| Compound | Symmetry | System | Method | Result |
|---|---|---|---|---|
| Hf3Co | Cmcm, #63 | (010) face | RPBE | H adsorption energy (RPBE) -1.01 eV; S adsorption energy (RPBE) -3.35 eV; RPBE adsorption energy of H relative to that of S 2.34 eV |
| AlTa11N12 | R32, #155 | (10-11) face | r2SCAN | γ_surf 2.83 J/m² |
| SrPb3S4 | Cmmm, #65 | - | HSE06+D3 | calculated direct gap Eg^dir 1.06 eV; density 6.78 g/cm3; E_hull (compound itself excluded from the hull) 12 meV atom⁻¹ |
| corundum-type Ti2O3 | R-3c | (0001) surface | r2SCAN | γ_surf 1.83 J/m² |
| Pt3Te2 | R32, #155 | - | r2SCAN | elongation of the Wulff polyhedron 1; Wulff shape flatness 1.01; fraction of the Wulff shape covered by the predominant {hkl} family 54 %; mean specific surface energy of the Wulff polyhedron 0.668 J/m²; energy of formation of a 5 nm nanocrystal -0.148 eV atom⁻¹; Wadell sphericity of the Wulff polyhedron 0.92 |
| Zr2Ni3Si | P63/mmc | (10-12) surface, no spin | r2SCAN | electron work function 3.32 eV |
| Zr2CoCuSn2 | P3m1 | (10-13) surface | r2SCAN | γ_surf 1.68 J/m² |
| AgSn2Sb3 | Cc, #9 | - | r2SCAN+rVV10 | volume per atom 33.6 A^3/atom |
| Cs2LiScCl6 | Fm-3m, #225 | - | r2SCAN+rVV10 | E_f -2.47 eV atom⁻¹ |
| Sr12HgCo5Si12O42 | P1, #1 | - | r2SCAN+U | density 4.18 g/cm3; E_hull (compound itself excluded from the hull) 14 meV atom⁻¹ |
| Y2FeCrO6 | P21/c, #14 | - | r2SCAN+rVV10 | elongation of the Wulff polyhedron 1.02; Wulff shape flatness 1.02; fraction of the Wulff shape covered by the predominant {hkl} family 32 %; mean specific surface energy of the Wulff polyhedron 1.758 J/m²; energy of formation of a 5 nm nanocrystal -2.913 eV atom⁻¹; Wadell sphericity of the Wulff polyhedron 0.92 |
| NiZr2N2 | I4/mmm, #139 | - | r2SCAN | density 7.40 g/cm3; E_hull (compound itself excluded from the hull) 3 meV atom⁻¹; cohesive energy Ec 6.67 eV atom⁻¹; total density of states (TDOS) at EF 0.38 per eV per atom |